DFT results

We ran DFT-PBE on CdCoO2 (R3m) (remark: not the ground state) and found that its Fermi velocity averaged over the Fermi surface is 1.421 10⁵ m/s and its largest on-site spin moment is 2.546 μB. When Li4InGe (P-6m2) is calculated with PET-MAD-S 1.6 (machine-learned potential), the bulk modulus K is 32 GPa.